CdI2-type SiS₂ (P-3m1, No. 164), vanadium on the Si site, 1 in 9 by PET-OMat-S+D3(BJ) (machine-learned potential) => energy of substitution -0.01 eV
ZrTa₃C₄ (R-3m, No. 166), neutral Ta vacancy (site 1 of 2), 32-atom cell by r²SCAN => DOS near EF (about ±0.4 eV) 0.247 states/eV per atom
(100) Ba₂MgB₂S₆ surface (C2/m, No. 12), 14.9 Å film by HSE => E_vac − E_VBM 4.85 eV
(100) Pu₂Ni₂Sn surface (P4/mbm, No. 127), 10.6 Å film by HSE (remark: not the ground state) => calculated Eg 0.00 eV
ZrPtSe₄ (C2/m, No. 12) by rVV10 (remark: doubtful: the gap is so narrow that the bands may be inverted) => me* 0.47 mₑ
(11-20) Ru₃Co₂Ni surface (P3m1, No. 156), 3.9 Å film by LDA => E_vac − EF 4.41 eV
CdGeN2 (Pna21), (010) surface, 6.9 Å film by HSEsol+SOC => calculated Eg (direct) 2.393 eV
SiBiTe₃ (P-31m, No. 162) by rVV10 (remark: without LO-TO splitting) => top zone-centre optical mode 464 cm⁻¹